Simulation summary

Q: What does WC give for NiPt3 (No. 123) (remark: not the ground state)?
A: The net moment is 0.34 μB/atom.

Q: What does PBEsol give for Mn4Ni5 (No. 139) (ε_biax = +3% in the (001) plane, all other strains zero) (remark: not the ground state)?
A: The net moment is 1.63 μB/atom.

Task: estimate the HSE06+D3(BJ) result for VSnS3Se (No. 156).
Answer: net moment 0.20 μB/atom

Task: estimate the PBEsol result for RuCo2NiGe4 (No. 6).
Answer: net moment 0.11 μB/atom

Q: What does HSE06 give for BaGdGe2 (No. 63)?
A: The net moment is 1.97 μB/atom.

Q: What does AM05 give for Fe2CoNiGe8 (No. 71) (-1.6% biaxial strain parallel to (010))?
A: The net moment is 0.08 μB/atom.

Q: What does revTPSS give for Co4N (Pm-3m)?
A: The net moment is 1.28 μB/atom.

Task: estimate the PBEsol result for MoMn2Al5 (No. 139) (-4.5% [100] uniaxial strain).
Answer: net moment 0.51 μB/atom

Task: estimate the LDA result for Ti3Cu (No. 221) (at the lattice parameters of Zr3Cu).
Answer: net moment 0.00 μB/atom

Q: What does MVS give for Cu5O8 (No. 216) (remark: doubtful)?
A: The net moment is 0.38 μB/atom.

Q: What does mBEEF give for La2FeIr4Ga3 (No. 115) (remark: not the ground state)?
A: The net moment is 0.35 μB/atom.

In experiments on Au2Mn (I4/mmm), the saturation moment per atom is 1.16 μB (tetragonal, in a saturating field, field-induced ferromagnetic state, extrapolated to infinite field and 0 K, magnetization).
Q: What does r²SCAN+SOC give for Au2Mn (No. 139)?
A: The net moment is 1.40 μB/atom.

Task: estimate the r2SCAN result for NdRu2AsP (No. 107) (at the lattice parameters of LaRu2AsP).
Answer: net moment 0.71 μB/atom

Q: What does vdW-DF2 give for VSn2 (No. 181)?
A: The net moment is 0.12 μB/atom.

Q: What does r2SCAN give for Ti4MoCu3 (No. 123) (-2.4% [100] uniaxial strain, lateral dimensions fixed)?
A: The net moment is 0.28 μB/atom.

Q: What does PBEsol give for Na2NiSnO4 (No. 10) (spin spiral with a rotation angle of 120°)?
A: The net moment is 0.00 μB/atom.

Task: estimate the PBEsol result for RuF2Br2 (No. 65) (remark: not the ground state).
Answer: net moment 0.40 μB/atom

Q: What does rVV10 give for TaNbVWTe8 (No. 8) (+1.5% biaxial strain parallel to (100)) (remark: doubtful)?
A: The net moment is 0.14 μB/atom.

Q: What does LDA give for Cu2FeGeSe4 (Pmn21) (remark: not the ground state)?
A: The net moment is 0.49 μB/atom.

Task: estimate the AM05 result for SrMnSn (No. 129).
Answer: net moment 0.00 μB/atom

Task: estimate the r2SCAN result for CaV3O8 (No. 12).
Answer: net moment 0.08 μB/atom

Q: What does r²SCAN+rVV10 give for ZnMn2TiO6 (No. 146) (+1.5% biaxial strain parallel to (0001))?
A: The net moment is 0.20 μB/atom.

Task: estimate the r²SCAN+rVV10 result for CrPt4NiP (No. 123).
Answer: net moment 0.47 μB/atom

Task: estimate the r2SCAN result for Mn2FePd6 (No. 69) (shear strain of +3% between the [100] and [010] directions) (remark: not the ground state).
Answer: net moment 1.48 μB/atom